We ran r2SCAN on a neutral bromine-on-sulfur antisite defect in Cs2NbSBr5 [I4mm, tetragonal] (36-atom cell, from the pure elements) and found that its formation energy is -0.5 eV.
When a neutral Ba vacancy in Ba2PdAg3Sb4 [P-4m2] (30-atom cell, from the pure elements) is calculated with PET-OMAD-S (machine-learned potential), the formation energy is 3.6 eV.
We ran rVV10 on a neutral hydrogen interstitial in WMo2VSe8 [Pmm2, orthorhombic] (24-atom cell, from the pure elements) and found that its formation energy is -0.1 eV.
When a neutral oxygen monovacancy (next to 2 Mg and 4 Zn) in ordered Mg0.375Cd0.375Zn0.25O [Amm2, orthorhombic] (32-atom cell, from the pure elements) is calculated with HSE06 (remark: doubtful: it includes the strain energy of another functional's geometry), the formation energy is 4.9 eV.
When a neutral tin monovacancy (site 1 of 2) in TiSnS4 [P3m1, trigonal] (36-atom cell, from the pure elements) is calculated with MACE-MPA-0+D3(BJ) (machine-learned potential), the formation energy is 5.7 eV.
When a neutral magnesium-on-palladium antisite defect (12-fold site) in MgPd5Ga [P4/mmm, tetragonal] (28-atom cell, from the pure elements) is calculated with HSE06 (remark: doubtful: it includes the strain energy of another functional's geometry), the formation energy is -1.3 eV.
We ran PET-OMAD-S (machine-learned potential) on a neutral S vacancy (site 1 of 5) in Pb10S9Se [C2/m] (40-atom cell, from the pure elements) and found that its formation energy is 2.0 eV.
When a neutral copper monovacancy (site 3 of 3) in Pd4NiCu3 [P4/mmm, tetragonal] (32-atom cell, from the pure elements) is calculated with MACE-MPA-0 (machine-learned potential), the formation energy is 1.2 eV.
When a neutral Pd vacancy in Ca4Pd2Au [R-3m] (28-atom cell, from the pure elements) is calculated with OFR2 (remark: doubtful: it includes the strain energy of another functional's geometry), the formation energy is 1.5 eV.
When a neutral Lu-on-Sc antisite in a sheet of LuScS2Br2 (36-atom cell, from the pure elements) is calculated with r2SCAN, the formation energy is -0.4 eV.
When a neutral Br interstitial in RbVOBr4 [C2] (28-atom cell, from the pure elements) is calculated with rVV10, the formation energy is 0.6 eV.
We ran HSE06 on a neutral Si vacancy (site 3 of 4) in Si7C3 [I-4m2] (50-atom cell, C-rich) (remark: doubtful: it includes the strain energy of another functional's geometry) and found that its formation energy is -2.9 eV.